Simulation summary

Calculations on a neutral Zr vacancy in ZrTiInN in P-3m1 with r2SCAN yield a ΔM_tot per vacancy of 0.00 μB. Calculations on the CdPt2 (311) surface in Fd-3m with r²SCAN+rVV10 yield a surface energy γ of 1.45 J m-2. Calculations on TlScS2 in P63/mmc with r2SCAN (remark: no self-trapped carrier was found) yield an energy gain upon hole self-trapping of 0.00 eV. Calculations on BiAg3Te4 in P-1 with HSE06 yield a calculated smallest direct band-gap energy Eg,dir of 0.61 eV and a calculated fundamental gap including spin–orbit effects of 0.11 eV. Calculations on Zr6ZnGa in Fm-3m with r2SCAN yield an elastic shear modulus of 52 GPa and a Young modulus of 133 GPa. With r2SCAN, we obtain for the AuPd2La (112) surface in Pmma a surface energy γ of 1.13 J m-2. Calculations on the NbInO3 (331) surface in Fd-3m with r2SCAN (remark: perhaps lowered by a distortion) yield a surface energy γ of 0.73 J m-2. With the study of a defect (r²SCAN, against HSE06's band edges), we obtain for interstitial Mn in Sr2SnO4 in Cmce a defect formation energy (DFE) with EF at the center of the band gap, under defect-favoring growth conditions of 1.41 eV and a formation energy of the interstitial with the Fermi level at midgap, referenced to the pure element of 0.34 eV. With r²SCAN+rVV10, we obtain for AlMo4V5 in P4/mmm a formation energy per atom of -0.15 eV/atom. Calculations on IrY3O in Cmcm (temperature: 1200) with PET-MAD, by classical dynamics yield an average coefficient of linear thermal expansion between 300 K and 1200 K from MD simulations using a universal machine-learning potential of 18.8 ×10⁻⁶ K⁻¹. With r²SCAN+rVV10, we obtain for a neutral tin monovacancy in SnKAs in P63mc (Sn-rich growth conditions) an energy of formation of 2.47 eV. With the study of a defect in HSE06 (on r²SCAN's structures), we obtain for As on Bi's site in LuBiO4 in P2/c a donor level below the CBM (HSE06) of 0.95 eV and a HSE06 depth of the defect's deepest level from the nearer band edge of 0.95 eV. With r²SCAN+rVV10, we obtain for RhFeSb6 in C2/m a bulk modulus of 89 GPa. Calculations on IrSc6O12 in R-3 with r2SCAN yield a calculated bandgap energy of 0.87 eV. Calculations on the Zr2AsTe2 (0001) surface in R-3m with LDA yield a work function of 5.15 eV. Calculations on MnTi16C8As7 in P-6m2 with r2SCAN yield a largest atomic magnetic moment of 4.01 μB, a saturation magnetisation μ_0M_s of 0.00 T, a magnitude of the spin polarisation of the Fermi-level density of states of 0.00 % and a FM stabilisation energy against the most favourable competing order of -21 meV per magnetic atom. Calculations on NbTiZrN4 in Amm2 with r2SCAN yield a formation energy per atom of -1.60 eV/atom. With r2SCAN, we obtain for Sr4Zn3Al in Pmm2 a formation energy per atom of -0.20 eV/atom. Calculations on the Ga2SeS5 (101) surface in P1 with r²SCAN+rVV10 (remark: perhaps lowered by a distortion) yield a surface energy γ of 0.30 J m-2. With r2SCAN, we obtain for VFe2Si in Fm-3m a density of 7.12 g/cm3, an E_hull (compound itself excluded from the hull) of -23 meV atom⁻¹, a cohesive energy per atom of 5.03 eV/atom and a total DOS at the Fermi energy of 0.36 per eV per atom. Calculations on ZnGeAsP in I212121 with HSE06 yield a calculated bandgap energy of 1.64 eV. With PBEsol, we obtain for the (110) surface of ScZr2Sb in P42/mmc a surface energy γ of 1.51 J m-2. Calculations on HfDyF7 in P21 with r2SCAN (remark: 4f moments left out) yield a magnetization M of 0.00 Bohr magnetons per atom. Calculations on ZnIr2Ta in I4/mmm with r2SCAN yield a γ (most stable face and termination) of 2.05 J m-2.